SrCaRh2Zn in Imm2 by r2SCAN meta-GGA => average atomic basin volume of strontium from Bader analysis 18.7 Å3, average atomic basin volume of calcium from Bader analysis 14.5 Å3, average atomic basin volume of rhodium from Bader analysis 27.0 Å3, average atomic basin volume of zinc from Bader analysis 19.0 Å3
Zn2AuIr in No. 65 by r2SCAN meta-GGA => average atomic basin volume of iridium from Bader analysis 18.9 Å3, average atomic basin volume of gold from Bader analysis 18.1 Å3, average atomic basin volume of zinc from Bader analysis 10.3 Å3
InCa2 in No. 194 by r2SCAN meta-GGA => average atomic basin volume of calcium from Bader analysis 17.6 Å3, average atomic basin volume of indium from Bader analysis 59.8 Å3
Ag3Pd2 in No. 11 by r2SCAN meta-GGA => average atomic basin volume of palladium from Bader analysis 16.7 Å3, average atomic basin volume of silver from Bader analysis 16.4 Å3
CuPdLa in No. 187 by r2SCAN meta-GGA => average atomic basin volume of lanthanum from Bader analysis 22.2 Å3, average atomic basin volume of palladium from Bader analysis 24.2 Å3, average atomic basin volume of copper from Bader analysis 18.4 Å3
SnBaLi2Se4 in No. 121 by r²SCAN+rVV10 => average atomic basin volume of lithium from Bader analysis 4.2 Å3, average atomic basin volume of barium from Bader analysis 27.4 Å3, average atomic basin volume of tin from Bader analysis 19.6 Å3, average atomic basin volume of selenium from Bader analysis 39.6 Å3
TcP3 in No. 62 by r2SCAN meta-GGA => average atomic basin volume of technetium from Bader analysis 14.6 Å3, average atomic basin volume of phosphorus from Bader analysis 15.7 Å3
Ga2Y4N in No. 139 by r2SCAN meta-GGA => average atomic basin volume of yttrium from Bader analysis 17.4 Å3, average atomic basin volume of gallium from Bader analysis 39.2 Å3, average atomic basin volume of nitrogen from Bader analysis 15.3 Å3
La10Sb3Te3 in No. 189 by r²SCAN+rVV10 => average atomic basin volume of lanthanum from Bader analysis 28.3 Å3, average atomic basin volume of antimony from Bader analysis 39.0 Å3, average atomic basin volume of tellurium from Bader analysis 37.6 Å3
ZrW2Fe9 in R-3m by r2SCAN meta-GGA => average atomic basin volume of zirconium from Bader analysis 13.8 Å3, average atomic basin volume of tungsten from Bader analysis 17.1 Å3, average atomic basin volume of iron from Bader analysis 12.3 Å3
Sr3Pt3Zn2 in Cmcm by r2SCAN meta-GGA => average atomic basin volume of strontium from Bader analysis 19.3 Å3, average atomic basin volume of platinum from Bader analysis 31.1 Å3, average atomic basin volume of zinc from Bader analysis 16.8 Å3
AlSe (aluminium monoselenide) in No. 187 by r²SCAN+rVV10 => average atomic basin volume of aluminum from Bader analysis 9.5 Å3, average atomic basin volume of selenium from Bader analysis 37.2 Å3
Ba6Ag2As in P21/c by r2SCAN meta-GGA => average atomic basin volume of barium from Bader analysis 45.6 Å3, average atomic basin volume of silver from Bader analysis 59.4 Å3, average atomic basin volume of arsenic from Bader analysis 46.5 Å3
InYBaBr6 in No. 163 by r²SCAN+rVV10 => average atomic basin volume of barium from Bader analysis 29.0 Å3, average atomic basin volume of yttrium from Bader analysis 14.8 Å3, average atomic basin volume of indium from Bader analysis 32.5 Å3, average atomic basin volume of bromine from Bader analysis 43.2 Å3
CrIrP in Pnma by r2SCAN meta-GGA => average atomic basin volume of chromium from Bader analysis 10.3 Å3, average atomic basin volume of iridium from Bader analysis 17.3 Å3, average atomic basin volume of phosphorus from Bader analysis 13.4 Å3
AlIr4Sc3 in No. 47 by r2SCAN meta-GGA => average atomic basin volume of scandium from Bader analysis 9.1 Å3, average atomic basin volume of iridium from Bader analysis 23.3 Å3, average atomic basin volume of aluminum from Bader analysis 5.4 Å3
LaTiPt2Cu in I-4m2 by r2SCAN meta-GGA => average atomic basin volume of lanthanum from Bader analysis 20.5 Å3, average atomic basin volume of titanium from Bader analysis 10.9 Å3, average atomic basin volume of platinum from Bader analysis 25.1 Å3, average atomic basin volume of copper from Bader analysis 15.0 Å3
TiVInC in P-3m1 by r2SCAN meta-GGA => average atomic basin volume of titanium from Bader analysis 10.0 Å3, average atomic basin volume of vanadium from Bader analysis 10.2 Å3, average atomic basin volume of indium from Bader analysis 23.8 Å3, average atomic basin volume of carbon from Bader analysis 12.5 Å3
SnIn4Zn3Sr2 in No. 115 by r2SCAN meta-GGA => average atomic basin volume of strontium from Bader analysis 21.1 Å3, average atomic basin volume of zinc from Bader analysis 21.8 Å3, average atomic basin volume of indium from Bader analysis 28.2 Å3, average atomic basin volume of tin from Bader analysis 30.2 Å3
Cm2SiO4(CO3) in No. 2 by r2SCAN meta-GGA => mean atomic basin volume of curium from Bader analysis 16.6 Å3, average atomic basin volume of silicon from Bader analysis 2.8 Å3, average atomic basin volume of carbon from Bader analysis 2.7 Å3, average atomic basin volume of oxygen from Bader analysis 13.5 Å3
AuAgPdMg in No. 216 by r2SCAN meta-GGA => average atomic basin volume of magnesium from Bader analysis 5.7 Å3, average atomic basin volume of palladium from Bader analysis 20.6 Å3, average atomic basin volume of silver from Bader analysis 16.6 Å3, average atomic basin volume of gold from Bader analysis 23.6 Å3
HfY2N3 in No. 164 by r2SCAN meta-GGA => average atomic basin volume of yttrium from Bader analysis 12.8 Å3, average atomic basin volume of hafnium from Bader analysis 11.4 Å3, average atomic basin volume of nitrogen from Bader analysis 14.5 Å3
AlPd14Fe in No. 123 by r2SCAN meta-GGA => average atomic basin volume of iron from Bader analysis 10.6 Å3, average atomic basin volume of palladium from Bader analysis 15.6 Å3, average atomic basin volume of aluminum from Bader analysis 6.6 Å3
Ir2NiTi in No. 123 by r2SCAN meta-GGA => average atomic basin volume of titanium from Bader analysis 8.3 Å3, average atomic basin volume of nickel from Bader analysis 10.8 Å3, average atomic basin volume of iridium from Bader analysis 17.2 Å3